Simulation summary

Bi3O28SbY12 [C2/m, monoclinic] was studied in r²SCANh, where its volume equals 14 Å³ per atom.
As4Se8Si [F-43m, cubic] was studied in HSE06+D3, where its volume equals 24 Å³ per atom.
Within DFT (r2SCAN), Ni2O3 [R-3] is found to have a volume of 9 Å³ per atom.
Within r²SCAN+rVV10, Ge6SiO8 [F-43m] is found to have a volume of 16 Å³ per atom.
FeZn [Pm-3m] (no spin) was studied in DFT (r2SCAN), where its volume equals 12 Å³ per atom.
RuSc5 [C2/m, monoclinic] was studied in r²SCAN+rVV10, where its volume equals 22 Å³ per atom.
MoN2Na [Pbca, orthorhombic] was studied in DFT (r2SCAN), where its volume equals 15 Å³ per atom.
Within r²SCAN+D4, As7BS48Sb24 [Cm, monoclinic] is found to have a volume of 24 Å³ per atom.